{"formula": "Rb3NbO8", "sg": "I-42m", "xc": "PBEsol+DMFT", "highest long-lived on-site d-electron moment in the paramagnetic (PM) phase [μB]": 0.000, "max. d-shell μ_inst [μB]": 1.302}
{"formula": "C4O2Se4", "sg": "P21/c", "case": "under an applied pressure of 3 GPa", "xc": "LDA", "cell volume per atom [Å³ per atom]": 15}
{"formula": "Hf5Fe4Ge", "sg": "P4/mmm", "xc": "r2SCAN", "remark": "doubtful: a missing or small moment may come from starting with too little spin, or none", "density of states N(E) averaged over approximately EF ± 0.2 eV [states/eV per atom]": 0.376}
{"formula": "CrAl", "sg": "Fd-3m", "case": "-1.5% biaxial strain in the (110) plane", "xc": "HSE06", "magnetic moment per atom [μ_B/atom]": 0.0}
{"formula": "PbSnSeTe", "sg": "P4mm", "xc": "PBEsol", "formation energy per atom [eV/atom]": -0.4}
{"formula": "Mo4ReS9Te", "sg": "Cm", "case": "-2.4% (001) biaxial strain", "xc": "r2SCAN+D3(BJ)", "magnetic moment per atom [μ_B/atom]": 0.0}
{"formula": "Ta2Si5C4Ge3", "sg": "R3m", "case": "under an applied pressure of 1 GPa", "xc": "PBEsol", "cell volume per atom [Å³ per atom]": 14}
{"formula": "Ca2PbCl6", "sg": "P-31m", "case": "+1.5% biaxial (0001) strain at constant perpendicular cell length", "xc": "rev-vdW-DF2", "computed band gap Eg [eV]": 3.9}
{"formula": "PdRu6Sn4", "sg": "P3m1", "xc": "PET-OMat-S (machine-learned potential)", "elastic constant C11 [GPa]": 223.8, "elastic constant C12 [GPa]": 169.2, "elastic constant C13 [GPa]": 120.4, "elastic constant C33 [GPa]": 247.7, "elastic constant C44 [GPa]": 28.59}
{"formula": "Be2Cd2Se3Te", "sg": "C2", "xc": "r2SCAN", "B0 [GPa]": 60}
{"formula": "GeH3F2NOS", "sg": "P-1", "case": "at 0.5 GPa", "xc": "rVV10", "remark": "doubtful", "hole eff. mass (directional harmonic avg.) [m_e]": 4.484}
{"formula": "C15H15N3O2", "sg": "P-1", "case": "under an applied pressure of 1 GPa", "xc": "PBEsol+D3(BJ)", "hole eff. mass (directional harmonic avg.) [m_e]": 2.514}
{"formula": "CH7P7O4", "sg": "Pc", "case": "+2% biaxial strain in the (100) plane", "xc": "PET-OMat-S+D3(BJ) (machine-learned potential)", "cell volume per atom [Å³ per atom]": 15}
{"formula": "Cu2Al", "sg": "I4/mmm", "case": "with the lattice vectors of Ni2Al", "xc": "SevenNet-l3i5 (machine-learned potential)", "B0 [GPa]": 166}
{"formula": "silver metaphosphate", "sg": "R-3", "xc": "revTPSS", "computed band gap Eg [eV]": 1.2}
{"formula": "NbV3Mo2Si2", "sg": "Pmm2", "case": "under uniaxial strain of +1% in the [010] direction", "xc": "HISS", "computed band gap Eg [eV]": 0.0}